Calculated properties

formula, space group, case, method, remark, result
AlCu2Te4Zn, "I-42m, No. 121", "Cl_Te, on 1 of 16 sublattice sites", HSE, -, ΔE_sub -1.2 eV
As2BaMgSr, "Cmc2_1, No. 36", "(010) surface, 17.3 Å thick", HSE, -, mean nearest-neighbour distance 2.862 Å; slab thickness d between the centres of the outermost atoms 15.30 Å; smallest interatomic separation 2.585 Å
Cl5CsPb2, "Immm, No. 71", "(100) surface, 6.5 Å thick", r²SCAN, -, surface energy 0.2 J/m²
PtS8Sn2V, "Cm, No. 8", "2D sheet, 1 layer thick", rVV10, doubtful, EA 5.6 eV
F6KU, "R-3, No. 148", "(11-20) surface, 11.5 Å thick", HSE, -, calculated band gap 3.8 eV
BaAg2Sn3, P6/mmm, -, WC, -, N(E) within ~0.4 eV of E_F 0.390 states/eV per atom
WP2 (tungsten diphosphide), "C2/m, No. 12", "Sb_W, on 1 of 12 sublattice sites", GGA-PBEsol, -, N(E) within ~0.4 eV of E_F 0.349 states/eV per atom
CrV, "Imma, No. 74", "(110) surface, 7.0 Å thick", DFT-LDA, -, N(E) within ~0.2 eV of E_F 1.056 states/eV per atom
double perovskite CaF6He2Zr, -, "(110) surface, 6.0 Å thick", GGA-PBEsol, -, EA 2.3 eV
La2Ru5Si4, Fmmm, -, HSE, -, bulk modulus K 163 GPa
TaNbP2, Pc, "neutral P vacancy (next to 1 Nb and 5 Ta), 32-atom cell, from the pure elements", r²SCAN+SOC, doubtful: it includes the strain energy of another functional's geometry, formation enthalpy 4.5 eV
CuHfInNi, "P-3m1, No. 164", "neutral Ni_Cu, pure-element reservoirs, 32-atom supercell", GGA-PBEsol, -, formation enthalpy -0.4 eV